Simulation summary

formula; space group; functional; volume [Å³ per atom]
PtMoTi2; Fm-3m; DFT-PBE; 15.5
Sr4As2O; I4/mmm; MACE-MPA-0 (machine-learned potential); 27.9